DFT results

Formula & Case & Method & Instantaneous restoring force experienced by the TiH moiety at time 107.63 fs [eV/Å] & Instantaneous restoring force experienced by the TiH moiety at time 139.13 fs [eV/Å] & Instantaneous restoring force experienced by the TiH moiety at time 176.63 fs [eV/Å] & Instantaneous restoring force experienced by the TiH moiety at time 218.63 fs [eV/Å] \\
\hline
pristine TiN(100) after an uptake of 11.2 H atoms nm⁻² & recoil ejection of TiH from the surface, 8.857 eV recoil of TiH as a whole along the outward surface normal, with 4 Ti-N and 1 Ti-H bonds to the surface and Ti 2.67 Å below the highest atom, 0.71 nm² cell, 0 K, single trajectory & r2SCAN molecular dynamics & 0.57 & 0.32 & 0.21 & 0.11 \\